Simulation summary

With HSE06, we obtain for lead oxide (Pb2O3) (space group P21/c) a computed energy gap of 1.85 eV.

With r2SCAN, we obtain for Ca2Mg2ThGe3O12 (space group Ibca) a cell volume per atom of 12.3 Å3/atom.

With r2SCAN, we obtain for silver mercury cadmium telluride (AgHgCdTe3) (space group C2/m) a cell volume per atom of 32.8 Å3/atom.

Calculations on Li13GaNb14O28 (space group P-3) with r2SCAN yield a cell volume per atom of 9.8 Å3/atom.

Calculations on Sr7ZnMn16F48 (space group P31m) with HSE06 (remark: the magnetic order is undecided) yield a maximum local moment m_max of 4.29 μB, a saturation magnetization of 0.42 T and an energy of the lowest non-ferromagnetic order relative to the ferromagnetic state of -1 meV per magnetic atom.

Calculations on Th2Pa2O9 (space group P-3m1) with r2SCAN yield a shear modulus G of 75 GPa and a Young's modulus of 202 GPa.

Calculations on ordered MgSe0.5S0.5 (space group Pnma) (gap: HSE06, wavelength: 589, thickness: 500) with an independent-particle absorption spectrum (r²SCAN, shifted to HSE06's gap) yield a computed optical absorption edge minus bandgap of 0.12 eV, an index of refraction at 589 nm of 2.11 and a birefringence at a wavelength of 589 nm of 0.022.

With HSE06, we obtain for trirutile ZnTa2O6 a computed direct gap E_g^dir of 4.51 eV, a theoretical density of 8.40 g/cm3 and an energy above the convex hull of competing phases of 5 meV/atom. As measured, ZnTa2O6 (Pbcn) has a band gap of 4.36 eV.

With r2SCAN, we obtain for La8O8NS2F (space group P2/m) a theoretical density of 6.05 g/cm3, an energy above the convex hull of competing phases of 21 meV/atom and an energy of cohesion of 6.69 eV per atom.

Calculations on magnesium palladium phosphide (Mg3Pd4P) (space group P4/nmm) with r2SCAN yield a cell volume per atom of 15.8 Å3/atom.

With HSE06, we obtain for In2GaAlTe4 (space group I-42m) a computed direct gap E_g^dir of 0.20 eV and a computed E_gap with SO coupling of 0.15 eV.

Calculations on zirconium cobalt antimonide (Zr2CoSb2) (space group F-43m) with r2SCAN yield a cell volume per atom of 21.4 Å3/atom.